DFT results

We ran r2SCAN, with independent particles on ScAuGe (P6₃mc, hexagonal) and found that its film's extinction coefficient k at 365 nm is 2.70 and its film's refractive index n at 365 nm is 2.58.

When CrNi12Si3 (P4/mmm) is calculated with r2SCAN, with independent particles, the film's extinction coefficient k at 365 nm is 2.65 and the film's refractive index n at 365 nm is 1.73.

When Bi₅Zr₂O₁₂ (C2/m, monoclinic) is calculated with r2SCAN, with independent particles, the film's extinction coefficient k at 365 nm is 0.31 and the film's refractive index n at 365 nm is 2.65.

We ran r2SCAN, with independent particles on SrHg₂In₂ (I4/mmm, tetragonal) and found that its film's extinction coefficient k at 365 nm is 3.24 and its film's refractive index n at 365 nm is 1.76.

We ran r2SCAN, with independent particles on Pd₆Cu₇ (P6₃/mmc, hexagonal) and found that its film's extinction coefficient k at 365 nm is 3.03 and its film's refractive index n at 365 nm is 2.01.

When PaSc₃Ru₃ (R3m, rhombohedral) is calculated with r2SCAN, with independent particles, the film's extinction coefficient k at 365 nm is 3.09 and the film's refractive index n at 365 nm is 3.24.

When Cr₂TiTe₄ (C2/m, monoclinic) is calculated with r2SCAN, with independent particles, the film's extinction coefficient k at 365 nm is 1.79 and the film's refractive index n at 365 nm is 2.81.

When LaAu₃Si₂ (P6/mmm, hexagonal) is calculated with r2SCAN, with independent particles, the film's extinction coefficient k at 365 nm is 2.44 and the film's refractive index n at 365 nm is 2.33.